Simulation summary

1. amorphous InGaZnO4 cooled from the melt at 270 K/ps, In atom (neighbours O at 2.02, 2.03, 2.15, 2.32 and 2.42 Å; nearest metal In at 3.12 Å; 2.77 Å from the defect) at an O vacancy (charge +1; the missing O was bonded to 3 In and 1 Ga; nearest metals In at 2.1 Å, In at 2.3 Å, Ga at 2.7 Å, In at 2.8 Å and In at 3.6 Å): r²SCAN (remark: a learned potential made the glass; it may ionize in a larger cell; this form is never the stable one in HSE06) s-orbital spin population in the atom's PAW sphere 0.007 electrons, p component of the local spin magnetization in the PAW sphere -0.001 electrons, atomic d spin population ρd within the PAW radius 0.000 electrons
2. amorphous In2O3, O atom (neighbours In at 2.20 Å (which has 5 O), In at 2.21 Å (4 O), In at 2.24 Å (5 O), In at 2.27 Å (5 O); 2.66 Å from the defect) at an O vacancy (charge +1; the missing O was bonded to 4 In; nearest metals In at 2.0 Å, In at 2.3 Å, In at 2.4 Å, In at 2.8 Å and In at 4.0 Å): LAK on r2SCAN geometries (remark: a learned potential made the glass; it may ionize in a larger cell; this form is never the stable one in HSE06) s-orbital spin population in the atom's PAW sphere 0.008 electrons, p component of the local spin magnetization in the PAW sphere 0.055 electrons
3. amorphous Ga-Zn oxide (Ga:Zn = 5:1), Ga atom (neighbours O at 1.85, 1.87, 1.87 and 1.91 Å; H at 2.02 Å; nearest metal Ga at 3.07 Å; 2.02 Å from the defect) at interstitial H (charge 0; as H on metal; nearest metals Ga at 2.0 Å, Ga at 2.4 Å, Ga at 2.9 Å, Ga at 3.0 Å and Ga at 3.0 Å): LAK on r2SCAN geometries (remark: a learned potential made the glass; this form is never the stable one in HSE06) s-orbital spin population in the atom's PAW sphere -0.003 electrons, p component of the local spin magnetization in the PAW sphere 0.004 electrons, atomic d spin population ρd within the PAW radius 0.016 electrons
4. amorphous In-Ga-Zn oxide (In:Ga:Zn = 1:3:6), Ga atom (neighbours O at 1.83, 1.84 and 1.88 Å; nearest metal Ga at 2.78 Å; 1.69 Å from the defect) with the most spin in its sphere at an O vacancy (charge +1; the missing O was bonded to 2 Ga and 1 Zn; nearest metals Ga at 1.7 Å, Ga at 1.8 Å, Zn at 2.6 Å, Zn at 3.2 Å and Ga at 3.3 Å): LAK on r2SCAN geometries (remark: a learned potential made the glass; this form is never the stable one in HSE06) s-orbital spin population in the atom's PAW sphere 0.044 electrons, p component of the local spin magnetization in the PAW sphere 0.080 electrons, atomic d spin population ρd within the PAW radius 0.013 electrons
5. amorphous In-Ga-Zn oxide (In:Ga:Zn = 1:3:2), Zn atom (neighbours O at 1.88, 1.92 and 2.03 Å; nearest metal Ga at 2.85 Å; 2.11 Å from the defect) at an O vacancy (charge +1; the missing O was bonded to 2 In and 2 Zn; nearest metals In at 2.0 Å, Zn at 2.1 Å, Zn at 2.3 Å, In at 2.8 Å and Zn at 3.2 Å): LAK on r2SCAN geometries (remark: a learned potential made the glass; this form is never the stable one in HSE06) s-orbital spin population in the atom's PAW sphere 0.009 electrons, p component of the local spin magnetization in the PAW sphere 0.016 electrons, atomic d spin population ρd within the PAW radius 0.012 electrons
6. amorphous ternary oxide containing indium and gallium in a mole ratio of 2 to 1, In atom (neighbours O at 2.09, 2.10, 2.12, 2.18 and 2.36 Å; nearest metal Ga at 2.89 Å; 5.04 Å from the defect) at an O vacancy (charge +1; the missing O was bonded to 2 In and 1 Ga; nearest metals Ga at 1.9 Å, In at 2.0 Å, In at 2.7 Å, In at 3.3 Å and In at 3.5 Å): LAK on r2SCAN geometries (remark: a learned potential made the glass; it may ionize in a larger cell; this form is never the stable one in HSE06) s-orbital spin population in the atom's PAW sphere 0.006 electrons, p component of the local spin magnetization in the PAW sphere 0.003 electrons, atomic d spin population ρd within the PAW radius 0.001 electrons
7. amorphous indium gallium zinc oxide with an atomic ratio of In:Ga:Zn = 5:1:3, O atom (neighbours Ga at 1.85 Å (which has 5 O), In at 2.12 Å (5 O), In at 2.12 Å (4 O); 3.27 Å from the defect) at an O vacancy (charge +1; the missing O was bonded to 3 In and 1 Zn; nearest metals In at 1.9 Å, In at 2.1 Å, In at 2.7 Å, Zn at 2.7 Å and In at 3.6 Å): HSE06 on r2SCAN geometries (remark: a learned potential made the glass; it may ionize in a larger cell; this form is never the stable one in HSE06) s-orbital spin population in the atom's PAW sphere 0.005 electrons, p component of the local spin magnetization in the PAW sphere 0.052 electrons
8. amorphous ternary oxide containing indium and zinc in a mole ratio of 1 to 5, Zn atom (neighbours O at 1.97, 1.99 and 2.01 Å; H at 1.67 Å; nearest metal Zn at 3.00 Å; 1.67 Å from the defect) at interstitial H (charge 0; as H on metal; nearest metals Zn at 1.7 Å, Zn at 1.7 Å, In at 2.8 Å, Zn at 3.0 Å and In at 3.0 Å): r²SCAN (remark: a learned potential made the glass; the structure isn't a minimum in HSE06; this form is never the stable one in HSE06) s-orbital spin population in the atom's PAW sphere -0.004 electrons, p component of the local spin magnetization in the PAW sphere 0.007 electrons, atomic d spin population ρd within the PAW radius 0.025 electrons
9. amorphous indium gallium zinc oxide with an atomic ratio of In:Ga:Zn = 1:4:1, Zn atom (neighbours O at 1.90, 1.92, 2.00 and 2.23 Å; H at 1.76 Å; nearest metal Zn at 2.82 Å; 1.76 Å from the defect) at interstitial H (charge 0; as H on metal; nearest metals Zn at 1.7 Å, Zn at 1.8 Å, Ga at 2.9 Å, Ga at 3.0 Å and In at 3.1 Å): LAK on r2SCAN geometries (remark: a learned potential made the glass; the structure isn't a minimum in HSE06; this form is never the stable one in HSE06) s-orbital spin population in the atom's PAW sphere -0.010 electrons, p component of the local spin magnetization in the PAW sphere 0.008 electrons, atomic d spin population ρd within the PAW radius 0.066 electrons
10. amorphous In-Ga-Zn oxide (In:Ga:Zn = 1:1:2), O atom (neighbours Zn at 1.93 Å (which has 3 O), Zn at 1.97 Å (4 O), Zn at 1.98 Å (3 O), Zn at 2.07 Å (4 O); 6.03 Å from the defect) at an O vacancy holding one H (charge 0; as H on metal; the missing O was bonded to 1 In, 1 Ga and 2 Zn; nearest metals Zn at 1.9 Å, Ga at 2.0 Å, In at 2.1 Å, Zn at 2.3 Å and Zn at 3.4 Å): LAK on r2SCAN geometries (remark: a learned potential made the glass; it may ionize in a larger cell; this form is never the stable one in HSE06) s-orbital spin population in the atom's PAW sphere 0.006 electrons, p component of the local spin magnetization in the PAW sphere 0.043 electrons
11. amorphous ternary oxide containing indium and gallium in a mole ratio of 1 to 2, Ga atom (neighbours O at 1.79, 1.83 and 1.88 Å; nearest metal Ga at 2.85 Å; 1.74 Å from the defect) at an O vacancy (charge +1; the missing O was bonded to 2 Ga; nearest metals Ga at 1.7 Å, Ga at 1.9 Å, Ga at 2.6 Å, In at 3.3 Å and In at 3.6 Å): HSE06 on r2SCAN geometries (remark: a learned potential made the glass; this form is never the stable one in HSE06) s-orbital spin population in the atom's PAW sphere 0.037 electrons, p component of the local spin magnetization in the PAW sphere 0.076 electrons, atomic d spin population ρd within the PAW radius 0.017 electrons
12. amorphous Ga2O3, H atom (neighbours Ga at 1.55 Å (which has 4 O); nearest O at 2.52 and 2.56 Å) at an O vacancy holding one H (charge 0; as H on metal; the missing O was bonded to 3 Ga; nearest metals Ga at 1.2 Å, Ga at 1.8 Å, Ga at 2.5 Å, Ga at 3.1 Å and Ga at 3.2 Å): r²SCAN (remark: a learned potential made the glass; this form is never the stable one in HSE06) s-orbital spin population in the atom's PAW sphere 0.005 electrons